DFT results

Si dangling bond with three C neighbors and an added H atom near the 4H-SiC(11̄00)/SiO₂ interface, 0.4 Å into the 4H-SiC from interface 2 / DFT-HSE06 (remark: one site in one model; a lower structure may be missing; the defect moves or rebonds away from this site; this method missed its lab check) / binding energy (positive if bound) relative to interstitial H 2.9 Å into the 4H-SiC (Fermi level at the VBM of 4H-SiC) -0.31 eV